DFT results

1. LaCo₃Si₂ (space group Imma): r²SCAN energy of formation -0.51 eV/atom
2. MoZn₇ (space group Fm3̄m): r²SCAN energy of formation -0.02 eV/atom
3. V₈O₇F₂ (space group P3̄m1): r2SCAN+rVV10 energy of formation -2.39 eV/atom
4. Co₆H (space group P3̄m1): r²SCAN energy of formation 0.04 eV/atom
5. CsMo₂I₂Br₅ (space group I4₁/amd): r2SCAN+U+rVV10 energy of formation -0.97 eV/atom
6. BaLaNbVO₆ (space group Pc): r²SCAN energy of formation -3.18 eV/atom
7. ThNI (space group R3̄m): r2SCAN+rVV10 energy of formation -1.96 eV/atom
8. LuCo₅Pd₄ (space group I4/mmm): r²SCAN energy of formation -0.34 eV/atom
9. YAc₂AlO₆ (space group R3̄): HSE06 energy of formation -3.42 eV/atom
10. SrLaNiO4 (space group I4mm): r²SCAN energy of formation -2.65 eV/atom
11. LiCoGeF₈ (space group P1̄): r2SCAN+U energy of formation -2.56 eV/atom
12. KBF₄ (space group R3m): r²SCAN energy of formation -3.22 eV/atom; vs measured: KBF4 (Pnma): formation enthalpy -3.2501 eV/atom (298 K)
13. Cr₂VMoO₈ (space group Immm): r2SCAN+U energy of formation -2.23 eV/atom
14. CoPd₄Be₅ (space group P4/mmm): r²SCAN energy of formation -0.51 eV/atom
15. BaRu₄B₄ (space group P4₂/n): PBE energy of formation -0.24 eV/atom
16. Rb₂Si₂C₈O₅ (space group R3): r2SCAN+rVV10 energy of formation -1.43 eV/atom
17. Cs₃Co₂Fe₂O₈ (space group C2): r2SCAN+U energy of formation -1.52 eV/atom
18. ReCoOs₂Ir₄ (space group P4/nmm): r²SCAN energy of formation 0.01 eV/atom
19. KMo₂Cl₃F₄ (space group C2): r²SCAN energy of formation -2.13 eV/atom
20. Pt2VGa (space group I4/mmm): r²SCAN energy of formation -0.66 eV/atom
21. Bi₂ThO₄F₂ (space group C2/m): r²SCAN energy of formation -2.65 eV/atom
22. ThGeF₈ (space group Cmcm): r2SCAN+rVV10 energy of formation -3.49 eV/atom
23. Tb3Nb2B10 (space group P6/mmm): PBE energy of formation -0.70 eV/atom
24. Ag₂S (space group Cmcm): r²SCAN energy of formation -0.12 eV/atom; vs measured: Ag2S (α): formation enthalpy -31.8 kJ/mol (298 K)